| compound | system | functional | remark | isotropic ⁶⁷Zn hyperfine coupling [MHz] | principal ⁶⁷Zn hyperfine value (smallest in size) [MHz] | principal ⁶⁷Zn hyperfine value (middle in size) [MHz] | principal ⁶⁷Zn hyperfine value (largest in size) [MHz] |
|---|---|---|---|---|---|---|---|
| InGaZnO4 (amorphous, quench rate = 270 K/ps) | Zn atom (neighbours O at 1.90, 2.01 and 2.06 Å; nearest metal Ga at 2.78 Å; 1.9 Å from the defect) at an O vacancy (charge +1; the missing O was bonded to 1 In and 3 Zn; nearest metals In at 1.6 Å, Zn at 1.9 Å, Zn at 2.3 Å, Zn at 2.4 Å and Ga at 3.6 Å) | LAK on r2SCAN geometries | not checked against measurements; a learned potential made the glass; the isotropic part lacks core polarization; this form is never the stable one in HSE06 | 132 | 123 | 126 | 146 |